Calculated properties

When a tetragonal Hf1 Te8 W1(110) slab [P422] (film thickness 18.7 Å) is calculated with DFT-PBE, the average nearest-neighbor distance ⟨dNN⟩ is 2.838 Å, the vertical distance between the film's topmost and bottommost nuclei is 18.08 Å and the minimum interatomic distance is 2.729 Å.
When the (010) surface of PdNiGe2 [P21/m] (7.0 Å film) is calculated with DFT-PBEsol, the average nearest-neighbor distance ⟨dNN⟩ is 2.349 Å, the vertical distance between the film's topmost and bottommost nuclei is 5.174 Å and the minimum interatomic distance is 2.281 Å.
We ran r2SCAN+D3(BJ) on a free-standing 2D crystal of 4H-plumbous iodide (number of layers: 1) and found that its average nearest-neighbor distance ⟨dNN⟩ is 3.246 Å, its vertical height h between the lowest and highest atoms is 3.765 Å and its a is 4.581 Å.
We ran DFT (LDA) on a tetragonal B1 Cu2 Ga1 Se4(100) slab [I-4] (film thickness 13.3 Å) and found that its average nearest-neighbor distance ⟨dNN⟩ is 2.151 Å, its vertical distance between the film's topmost and bottommost nuclei is 13.63 Å and its minimum interatomic distance is 1.925 Å.
When the (110) surface of CoPt2Ni [Pmmm] (8.6 Å film) is calculated with DFT-PBEsol, the average nearest-neighbor distance ⟨dNN⟩ is 2.557 Å, the vertical distance between the film's topmost and bottommost nuclei is 6.444 Å and the minimum interatomic distance is 2.507 Å.
When the (11-20) surface of PdNi2 [P-3m1] (3.9 Å film) is calculated with DFT-PBEsol, the average nearest-neighbor distance ⟨dNN⟩ is 2.383 Å, the vertical distance between the film's topmost and bottommost nuclei is 2.733 Å and the minimum interatomic distance is 2.246 Å.
When an AuCd-type MoPt(100) slab (film thickness 6.8 Å) is calculated with DFT-PBE, the average nearest-neighbor distance ⟨dNN⟩ is 2.706 Å, the vertical distance between the film's topmost and bottommost nuclei is 4.436 Å and the minimum interatomic distance is 2.678 Å.
When an orthorhombic Si2 Ti1 Zr1(100) slab [Pmn21] (film thickness 3.7 Å) is calculated with DFT-PBE, the average nearest-neighbor distance ⟨dNN⟩ is 2.523 Å, the vertical distance between the film's topmost and bottommost nuclei is 2.112 Å and the minimum interatomic distance is 2.410 Å.
We ran rev-vdW-DF2 on a free-standing 2D crystal of trigonal Pt1 Se1 Te1 [P3m1] (thickness of 2 layers) and found that its average nearest-neighbor distance ⟨dNN⟩ is 2.612 Å, its vertical height h between the lowest and highest atoms is 7.846 Å and its mean layer spacing is 5.126 Å.
We ran DFT-PBEsol on the (001) surface of TaNi2 [I4/mmm] (15.6 Å film) and found that its average nearest-neighbor distance ⟨dNN⟩ is 2.553 Å, its vertical distance between the film's topmost and bottommost nuclei is 14.18 Å and its minimum interatomic distance is 2.538 Å.
When a tetragonal Ag1 F6 Pd1 Rb2(100) slab [I4/mmm] (film thickness 6.1 Å) is calculated with DFT-PBEsol, the average nearest-neighbor distance ⟨dNN⟩ is 2.171 Å, the vertical distance between the film's topmost and bottommost nuclei is 5.533 Å and the minimum interatomic distance is 1.941 Å.
We ran DFT-PBE on a rhombohedral Bi1 Na1 Te2(11-20) slab [R-3m] (film thickness 6.8 Å) and found that its average nearest-neighbor distance ⟨dNN⟩ is 3.126 Å, its vertical distance between the film's topmost and bottommost nuclei is 4.598 Å and its minimum interatomic distance is 3.030 Å.
When a rhombohedral cesium trichlorogermanate(11-20) slab [R3m] (film thickness 3.9 Å) is calculated with DFT-r2SCAN, the average nearest-neighbor distance ⟨dNN⟩ is 2.573 Å, the vertical distance between the film's topmost and bottommost nuclei is 3.364 Å and the minimum interatomic distance is 2.333 Å.
We ran DFT-PBE on a (110)-oriented film of Hf1 Pd2 (≈10 Å thick, Pd → Au substitution at the outermost Pd sites) and found that its average nearest-neighbor distance ⟨dNN⟩ is 2.785 Å, its vertical height h between the lowest and highest atoms is 7.398 Å and its separation between a replacement atom and the closest atom in the rest of the thin film is 2.828 Å.
We ran DFT-PBEsol on an orthorhombic Co1 Pt1 Si2(100) slab [Pmn21] (film thickness 10.3 Å) and found that its average nearest-neighbor distance ⟨dNN⟩ is 2.275 Å, its vertical distance between the film's topmost and bottommost nuclei is 8.450 Å and its minimum interatomic distance is 2.192 Å.
When a (010)-oriented film of Hf1 Si2 Zr1 (~11 Å thick, indexed on the ordered crystal's axes, outermost Zr replaced by Nb) is calculated with DFT-PBE, the average nearest-neighbor distance ⟨dNN⟩ is 2.559 Å, the vertical height h between the lowest and highest atoms is 9.437 Å and the separation between a replacement atom and the closest atom in the rest of the thin film is 2.525 Å.